Calculated properties

A substitutional zinc impurity at the aluminum site in Co4PtNiAl2 [C2/m] (1 of 8 replaced) was studied in HSE12, where its DOS near EF (about ±0.4 eV) equals 0.223 states/eV per atom, its spin polarisation near the Fermi level equals 5.97 %, its total spin moment ms of the cell equals 33.3 μB and its highest spin magnetic moment among all atomic sites equals 2.222 μB.

Within DFT-HSE06, a substitutional lead impurity at the indium site (site 1 of 3) in Sr2In3 [C2/m] (1 of 18 replaced) is found to have a DOS near EF (about ±0.4 eV) of 0.567 states/eV per atom.

Within DFT-HSE06, neutral nitrogen in an interstitial position in CuNi5Te8 [I-4m2] (28-atom supercell) is found to have a DOS near EF (about ±0.4 eV) of 0.419 states/eV per atom.

Neutral tantalum on the copper site in TaIr2Cu [P4/mmm] (32-atom supercell) was studied in DFT-PBEsol, where its DOS near EF (about ±0.4 eV) equals 0.428 states/eV per atom.

Within DFT-HSE06, a neutral vacancy on the antimony sublattice (site 2 of 3) in Sr2PtNi3Sb4 [P-4m2] (30-atom supercell) is found to have a DOS near EF (about ±0.4 eV) of 0.419 states/eV per atom.

Within DFT-r2SCAN, a substitutional zinc impurity at the platinum site in PtNi2Cu5 [Pbam] (1 of 4 replaced) is found to have a DOS near EF (about ±0.4 eV) of 0.688 states/eV per atom.

Within HSE06+D3(BJ), a substitutional lanthanum impurity at the tantalum site in 1T-tantalum(IV) sulfide (1 of 9 replaced) is found to have a DOS near EF (about ±0.4 eV) of 0.323 states/eV per atom.

Within r²SCAN+SOC, neutral nitrogen in an interstitial position in Sc6Au5Ga [C2/m] (36-atom supercell) is found to have a DOS near EF (about ±0.4 eV) of 0.606 states/eV per atom.